Task: estimate the rev-vdW-DF2 result for P(As) in cubic Ag₃AsO₄ [P-43n] (on 1 of 4 sublattice sites).
Answer: DOS within ~0.4 eV of EF 0.080 states/eV per atom

Q: What does PBEsol+D3 give for a (001) slab of orthorhombic Ca₃NAs [Pnma] (6.6 Å thick layer)?
A: The IP is 1.40 eV.

Task: estimate the DFT-PBE result for a (10-10) slab of rhombohedral CoAl [R-3m] (3.9 Å thick layer).
Answer: vacuum work function 4.27 eV

Q: What does revTPSS give for a (001) slab of orthorhombic InI [Cmcm] (11.7 Å thick layer) (remark: doubtful: it includes the strain energy of another functional's geometry)?
A: The surface formation energy is 0.15 J/m2.